Simulation summary

| Compound | Space group | System | Theory | Result |
|---|---|---|---|---|
| Ru3CoY2 | No. 166 | (01-12) facet, top layer CoRu, then Y and, on the other side, top layer Y, then 2 Ru | r2SCAN | average surface energy 1.98 J/m2; average of the principal surface stresses (mean of both faces, tension positive) 2.7 N/m |
| A15 Cr3Ge | - | (100) facet, top layer Cr, then Cr2Ge and, on the other side, top layer Cr2Ge, then Cr | r2SCAN | average surface energy 1.60 J/m2; average of the principal surface stresses (mean of both faces, tension positive) -1.5 N/m |
| Y6Ni20P13 | P-6 | (10-10) surface, ending in half a plane of Y over Ni and, on the other side, ending in half a plane of Y over P | r2SCAN | average surface energy 1.64 J/m2; average of the principal surface stresses (mean of both faces, tension positive) 1.2 N/m |
| Cu9Mn3La2P7 | No. 174 | (10-10) facet, top layer CuP, then Cu and La and, on the other side, top layer Cu, then P | r2SCAN | average surface energy 1.13 J/m2; average of the principal surface stresses (mean of both faces, tension positive) 1.5 N/m |
| CuHo2Ge6 | No. 38 | (011) facet, top layer a half-occupied layer of Ge, then Ge and Ge and, on the other side, top layer a half-occupied layer of Ge, then Ho, Ge and Ge | r2SCAN | average surface energy 0.93 J/m2; average of the principal surface stresses (mean of both faces, tension positive) 1.1 N/m |
| LaY5Sb6 | C2/m | (010) surface, ending in LaYSb2 over Y2Sb2 and, on the other side, ending in Y2Sb2 over Y2Sb2 | r2SCAN+rVV10 | average surface energy 1.25 J/m2; average of the principal surface stresses (mean of both faces, tension positive) 1.0 N/m |
| ZnGeAsP | No. 9 | (110) facet, top layer a half-occupied layer of As, then Zn and, on the other side, top layer a half-occupied layer of As, then Zn, As and Ge | r2SCAN | average surface energy 0.87 J/m2; depth of empty surface states below the conduction band minimum 0.76 eV; average of the principal surface stresses (mean of both faces, tension positive) 2.2 N/m |
| GaFe6Mn | No. 187 | (0001) facet, top layer Fe3Ga, then MnFe3 and, on the other side, top layer MnFe3, then Fe3Ga | r2SCAN | average surface energy 1.97 J/m2; average of the principal surface stresses (mean of both faces, tension positive) 1.9 N/m |
| Pt2TmSi2 | No. 139 | (101) facet, top layer Pt, then Si and, on the other side, top layer Tm, then Pt | r2SCAN | average surface energy 1.42 J/m2; average of the principal surface stresses (mean of both faces, tension positive) 1.2 N/m |
| Tc7U4Ge6 | No. 229 | (110) facet, top layer 2 Tc, then 2 Ge and, on the other side, top layer U2TcGe2, then 2 Tc | r2SCAN | average surface energy 1.96 J/m2; average of the principal surface stresses (mean of both faces, tension positive) 1.6 N/m |
| BiSnPd2Ba | No. 11 | (001) facet, top layer Pd, then 2 Bi and, on the other side, top layer Ba, then Sn | r2SCAN+rVV10 | average surface energy 1.04 J/m2; average of the principal surface stresses (mean of both faces, tension positive) 0.1 N/m |
| BaAg5 | P6/mmm | (10-11) surface, ending in Ag over Ag and BaAg2 and, on the other side, ending in Ag over BaAg2 | r2SCAN | average surface energy 0.78 J/m2; average of the principal surface stresses (mean of both faces, tension positive) 0.7 N/m |
| MnBaSb2 | No. 139 | (101) facet, top layer Sb, then Sb and Mn and, on the other side, top layer Sb, then Mn | r2SCAN+rVV10 | average surface energy 0.77 J/m2; average of the principal surface stresses (mean of both faces, tension positive) 0.3 N/m |
| Bi4As3S | No. 6 | (100) facet, top layer 2 As, then 2 Bi and, on the other side, top layer 2 Bi, then S | r2SCAN+rVV10 | average surface energy 0.44 J/m2; average of the principal surface stresses (mean of both faces, tension positive) 2.3 N/m |
| Ga6RhCoBa2 | No. 166 | (01-12) facet, top layer Ba, then 2 Ga and, on the other side, top layer 2 Ga, then CoRh | r2SCAN | average surface energy 0.84 J/m2; average of the principal surface stresses (mean of both faces, tension positive) 1.6 N/m |
| Ta6Mg3O11 | No. 164 | (0001) facet, top layer Mg, then Mg and 3 O and, on the other side, top layer Mg, then 3 O | r2SCAN | average surface energy 1.59 J/m2; average of the principal surface stresses (mean of both faces, tension positive) -0.9 N/m |
| tetragonal Ru2Ge3 | - | (100) facet, top layer Ge, then 2 Ru and, on the other side, top layer Ge, then Ge and 2 Ru | r2SCAN | average surface energy 2.04 J/m2; average of the principal surface stresses (mean of both faces, tension positive) 2.4 N/m |
| InPd5P | No. 123 | (001) facet, top layer 2 Pd, then P and, on the other side, top layer PdIn, then 2 Pd | r2SCAN | average surface energy 1.43 J/m2; average of the principal surface stresses (mean of both faces, tension positive) 2.1 N/m |
| In4MgSc3 | No. 139 | (101) facet, top layer Mg, then In and, on the other side, top layer In, then Sc, In, Sc, In and Sc | r2SCAN | average surface energy 1.08 J/m2; average of the principal surface stresses (mean of both faces, tension positive) 1.5 N/m |
| Pt2PdSc4 | No. 166 | (01-12) facet, top layer Pd, then 2 Sc and, on the other side, top layer 2 Sc, then 2 Pt | r2SCAN | average surface energy 1.31 J/m2; average of the principal surface stresses (mean of both faces, tension positive) 2.1 N/m |
| InAg4Sc5 | No. 123 | (100) facet, top layer 5 Sc, then Ag4In and, on the other side, top layer Ag4In, then 5 Sc | r2SCAN | average surface energy 1.44 J/m2; average of the principal surface stresses (mean of both faces, tension positive) 1.1 N/m |
| InCuNd | No. 189 | (0001) facet, top layer Cu2In3, then Nd3Cu and, on the other side, top layer Nd3Cu, then Cu2In3 | r2SCAN | average surface energy 1.26 J/m2; average of the principal surface stresses (mean of both faces, tension positive) 0.7 N/m |
| ZrBa6O8 | No. 225 | (100) facet, top layer O, then Ba4O2 and, on the other side, top layer Ba2ZrO4, then O | r2SCAN | average surface energy 0.43 J/m2; position of filled surface states above the valence band edge 0.40 eV; average of the principal surface stresses (mean of both faces, tension positive) 0.9 N/m |
| In2CdCu2Se5 | No. 8 | (100) facet, top layer CuSe, then Se and, on the other side, top layer InSe, then CuSe | r2SCAN+rVV10 | average surface energy 0.66 J/m2; average of the principal surface stresses (mean of both faces, tension positive) 0.6 N/m |